Simulation summary

- TaAgS₃ in Pnma, #62, (001) slab, 12.3 Å film: DFT (PBEsol) specific surface energy 0.17 J m⁻²
- magnesium metasilicate in C2/m, #12, (100) slab, 10.4 Å film: PBE+D3(BJ) (remark: doubtful: it includes the strain energy of another functional's geometry) specific surface energy 1.36 J m⁻²
- KGdOSe in R3m, (11-20) surface, 7.7 Å film: SevenNet-l3i5 (machine-learned potential) specific surface energy 0.31 J m⁻²
- Au2S3 in Fdd2, (010) surface, 10.6 Å film: WC (remark: doubtful: it includes the strain energy of another functional's geometry) specific surface energy 0.53 J m⁻²
- CuPt-ordered Ga₀.₅In₀.₅As in R3m, #160, (11-20) slab, 8.3 Å film: MACE-MPA-0 (machine-learned potential) specific surface energy 0.45 J m⁻²
- NaGaTe2 in I4/mcm, (101) surface, 15.5 Å film: DFT (PBEsol) specific surface energy 0.40 J m⁻²
- PbSb2O6-type strontium metaantimonate, (11-20) slab, 8.1 Å film: PET-OMat-S+D3(BJ) (machine-learned potential) specific surface energy 1.43 J m⁻²
- CoIrSi₂ in P2₁, #4, (100) slab, 9.1 Å film: DFT (PBEsol) specific surface energy 2.53 J m⁻²
- L10 NiCo, (110) slab, 10.3 Å film: MEAM (force field) specific surface energy 1.97 J m⁻²
- ordered HfTa₀.₅Nb₀.₅C₂ in P4/mmm, #123, (110) slab, 11.4 Å film: DFT (LDA) (remark: doubtful: it includes the strain energy of another functional's geometry) specific surface energy 1.94 J m⁻²
- MoHfN₂ in P-6m2, #187, (11-20) slab, 7.3 Å film: PET-OMat-S (machine-learned potential) specific surface energy 1.84 J m⁻²
- ZnCd₂S₂Se in P3m1, #156, (11-20) slab, 8.3 Å film: AM05 specific surface energy 0.40 J m⁻²
- Ir₂MgSi in Fm-3m, #225, (110) slab, 4.2 Å film: SevenNet-l3i5 (machine-learned potential) specific surface energy 1.21 J m⁻²
- bcc iron, (001) slab, 8.5 Å film: DFT (r2SCAN) (remark: doubtful: it includes the strain energy of another functional's geometry) specific surface energy 2.31 J m⁻² [measured: Fe (δ, Im-3m): mean surface energy 2.08 J/m² (at the melting point)]
- K3GaP2 in C2/c, (110) surface, 21.8 Å film: PET-OMat-S (machine-learned potential) specific surface energy 0.19 J m⁻²
- copper, (111) slab, 16.5 Å film: DFT (PBEsol) specific surface energy 1.58 J m⁻² [measured: Cu (Fm-3m): mean surface energy 1.65 J/m² (solid-vapor)]